Computed values

Crystal & Case & Method & Remark & Ground-state Bader charge of Si [e] & Bader charge of Si with the core hole (hole charge included) [e] \\
\hline
bare Si(100), with buckled dimers (p(2×2)) & surface Si atom (bonded to 3 Si, and to O of the adsorbate; 0.5 Å below the adsorbate-free surface's top heavy atom) beside intact adsorbed Cr(CO)6, coverage 0.85 per nm² & r2SCAN on r2SCAN+rVV10 geometries & - & 0.40 & -0.51 \\
dried amorphous SiO$_2$ substrate with exposed, strained silicon sites and 1.4 × 10¹⁴ free OH groups per cm² & surface Si atom (bonded to 4 O, and to C of the adsorbate; 1.5 Å below the adsorbate-free surface's top heavy atom) beside intact adsorbed pyrrole, adsorption density 0.69 nm⁻² & r2SCAN on r2SCAN+rVV10 geometries & one small patch, and a learned potential made the glass; the surface is metastable, as it has a lower form & 3.15 & 2.99 \\